Simulation summary

## free-standing (-111) slab of monoclinic (P21/c) ZrO2 with 6 cation layers, calcium doping in the innermost layers, 1 Ca in place of Zr plus 1 O vacancy per 44 Å², bare surfaces
one-shot HSE06 on r²SCAN+rVV10 orbitals and geometries results
remark: not checked against measurements; the k-mesh can miss a band edge
ionization energy of the surface with the higher vacuum level: 7.61 eV
ionization energy (IE) on the side with the lower vacuum energy: 7.52 eV
electron affinity of the surface with the higher vacuum level: 2.89 eV
electron affinity χ at the face with the lower vacuum level: 2.81 eV
calculated band-gap energy (counting any surface states): 4.71 eV

## a free-standing (111) film of 6 cation layers cut from polar orthorhombic (Pca21) Hf0.5Zr0.5O2, polar axis c, Hf and Zr in alternate planes, 1×2 cell, with 2 × (OH⁻ added on the positive face and H⁺ added on the negative face), doped with 2 La for Hf and 1 O vacancy per 91 Å² cell, dopants in the outermost cation layer at the polarization's positive face
one-shot HSE06 on r²SCAN+rVV10 orbitals and geometries results
remark: not checked against measurements; includes a lasting rearrangement of the host; sensitive to the arrangement of H; the k-mesh can miss a band edge
surface ionization energy at the positive end of the polarization: 7.23 eV
ionisation potential at the negatively polarised face: 7.03 eV
P+ surface electron affinity: 1.61 eV
electron affinity (EA) on the face with negative polarisation charge: 1.41 eV
calculated band-gap energy (counting any surface states): 5.62 eV

## Pca2_1 HfO2 (111) slab in vacuum (6 cation layers), polar axis c, 1 OH⁻ on the positive face and 1 H⁺ on the negative face, with 2 La for Hf and 1 O vacancy per 45 Å² cell, dopants in the outermost cation layer at the positive face
one-shot HSE06 on r²SCAN+rVV10 orbitals and geometries results
remark: not checked against measurements; sensitive to the arrangement of H; the k-mesh can miss a band edge
surface ionization energy at the positive end of the polarization: 6.24 eV
ionisation potential at the negatively polarised face: 7.05 eV
P+ surface electron affinity: 0.83 eV
electron affinity (EA) on the face with negative polarisation charge: 1.64 eV
calculated band-gap energy (counting any surface states): 5.41 eV

## a free-standing (101) film of 6 cation layers cut from anatase (I41/amd) TiO2, 2×1 cell, bare, doped with 2 In for Ti and 1 O vacancy per 39 Å² cell, dopants in the second cation layer
one-shot HSE06 on r²SCAN+rVV10 orbitals and geometries results
remark: not checked against measurements; the k-mesh can miss a band edge
ionization energy of the surface near the dopants: 7.80 eV
far-side ionization potential (IP): 8.30 eV